Computed values

Be31FeO32 [Fmm2] was studied in r2SCAN, where its enthalpy of formation equals -2.88 eV atom⁻¹.

Within r2SCAN, orthorhombic CaTi3O [No. 63] is found to have an elongation ratio of the Wulff shape of 1.28, an equilibrium crystal shape (ECS) flatness of 1.085, a proportion of the equilibrium particle surface occupied by the dominant facet type of 38 %, a Wulff-shape surface energy Σγ_hkl A_hkl/ΣA_hkl of 1.17 J/m2, a formation energy of a 5-nanometer particle of -0.793 eV atom⁻¹ and an equilibrium morphology sphericity of 0.93.

tetragonal CaZrV2O8 [No. 82] (element: O) was studied in r2SCAN, where its E_f(V_O) at the surface equals 2.99 eV.

orthorhombic NbCoRu [No. 74] was studied in r2SCAN, where its V/N equals 14.2 Å³/atom.

Within r2SCAN+rVV10, cubic Ca4Sb3 [No. 220] is found to have a bulk modulus B of 43 GPa.

Within HSE06, orthorhombic scandium oxide bromide (ScOBr) [No. 59] is found to have a computed smallest direct band-gap energy Eg,dir of 4.87 eV and a bandgap calculated with spin–orbit coupling (SOC) of 4.77 eV.

tetragonal potassium trifluorochromate(II) (KCrF3) [No. 140] was studied in r2SCAN+U, where its magnetization M equals 0.00 Bohr magnetons per atom.

Measurements on Cd (P63/mmc) find a density of 8.65 g/cm³ (hexagonal, 298 K) and a cohesive energy of 112 kJ/mol (hcp, atomisation energy). hcp cadmium metal was studied in r2SCAN, where its ρ equals 8.44 g/cm^3, its formation energy ΔEcp relative to the most competing phases equals 0 meV atom⁻¹, its energy of cohesion equals 1.07 eV atom⁻¹ and its electronic density of states at the Fermi level N(EF) equals 0.23 per eV per atom.

Within r2SCAN, LiBa2Sr [P4mm] is found to have a magnetization M of 0.04 Bohr magnetons per atom.

A (0 0 1) slab of monoclinic Ca2CrTaO6 [No. 14] was studied in r2SCAN, where its specific surface energy equals 1.48 J/m2.

Within r2SCAN, orthorhombic La5Ge6 [No. 65] is found to have a shear modulus μ of 36 GPa and a Young's modulus (Y) of 93 GPa.

A (1 0 1) slab of tetragonal Ba8Ag7InTe8F8 [No. 119] was studied in r2SCAN+rVV10, where its specific surface energy equals 0.48 J/m2.

Within r2SCAN, a (0 0 1) slab of orthorhombic ZrPt2Cu [No. 59] is found to have a work function Φ of 4.83 eV.

A (2 1 0) slab of B2 IrGa was studied in r2SCAN, where its work function Φ equals 4.73 eV.

Within r2SCAN, MnPd2Cd [I4/mmm] is found to have a highest magnetic moment on any atom of 4.24 μB, a saturation magnetisation μ_0M_s of 0.00 T, a Fermi-level spin polarization magnitude of 0.00 % and an energy advantage of parallel spin alignment over the best alternative arrangement of -43 meV per magnetic atom.

The (110) surface of MgHgTe2 [I-42d] was studied in r2SCAN+rVV10, where its ionisation energy equals 5.61 eV.

Within r2SCANh, trigonal SrMg17Zn18Se18S18 [No. 156] is found to have a bandgap calculated with spin–orbit coupling (SOC) of 3.03 eV, a ρ of 3.68 g/cm^3 and a formation energy ΔEcp relative to the most competing phases of 39 meV atom⁻¹.

Within r2SCAN+rVV10, tetragonal CaLa2SnN [No. 123] is found to have a ρ of 5.90 g/cm^3, a formation energy ΔEcp relative to the most competing phases of 11 meV atom⁻¹, an energy of cohesion of 4.97 eV atom⁻¹ and an electronic density of states at the Fermi level N(EF) of 0.44 per eV per atom.

Within r2SCAN+rVV10, monoclinic Ca2HfF8 [No. 12] is found to have a V/N of 13.8 Å³/atom.

A (21-30) slab of hexagonal Y3Ni2In3 [No. 189] (spin-restricted) was studied in r2SCAN, where its specific surface energy equals 1.23 J/m2.

Within r2SCAN, cubic Co7Si16As [No. 225] is found to have a ρ of 4.97 g/cm^3, a formation energy ΔEcp relative to the most competing phases of 71 meV atom⁻¹, an energy of cohesion of 4.90 eV atom⁻¹ and an electronic density of states at the Fermi level N(EF) of 0.19 per eV per atom.

Cs2Pb2Se3 [I213] was studied in G0W0 from r2SCAN (with r2SCAN's spin-orbit coupling added), where its computed lowest direct G₀W₀ quasiparticle gap including SOC equals 1.67 eV and its computed G₀W₀+SOC gap difference Eg(direct) − Eg(fundamental) equals 0.00 eV.

Within r2SCAN, orthorhombic YHf4N6 [No. 63] is found to have a ρ of 10.80 g/cm^3, a formation energy ΔEcp relative to the most competing phases of -55 meV atom⁻¹, an energy of cohesion of 7.31 eV atom⁻¹ and an electronic density of states at the Fermi level N(EF) of 0.10 per eV per atom.

Within r2SCAN, rhombohedral RbCd4As3 [No. 166] is found to have an enthalpy of formation of -0.35 eV atom⁻¹.